When GeVO4 in I41/amd is calculated with r2SCAN meta-GGA, the volume is 10 Å³/atom. We ran r2SCAN+rVV10 on MgCdZn2Te4 in I-42m and found that its volume is 31 Å³/atom. When Y5Si2Bi2 in Cmce is calculated with r2SCAN+rVV10, the volume is 27 Å³/atom. We ran r2SCAN+rVV10 on C15 HfCr2 and found that its volume is 15 Å³/atom.